| Formula | Space group | Method | Computed band gap [eV] |
|---|---|---|---|
| C₆H₈Cl₂O₄Pb₂ | P2₁/c, No. 14 | HSE06 | 4.95 |
| HfCrFeAl | F-43m | r2SCAN | 0.92 |